## In in −3.7% strained Si(001) in the presence of H (Δμ = −0.12 eV)
DFT (r2SCAN) results
surface energy: 0.397 J/m²
clearing potential: -1.03 eV
mean surface stress: 1.02 N/m
distance to a phase boundary: 0.013 eV
segregation energy: -0.627 eV